compound	space group	case	theory	result
Al8As7Sb	C2	Zn substituting for Al (site 2 of 4), 1 in 16	PET-OMat-S (machine-learned potential)	substitution energy 0.8 eV
CoFe2	Fmmm	(010) facet, 4.0 Å thick layer	AM05	calculated band gap 0.0 eV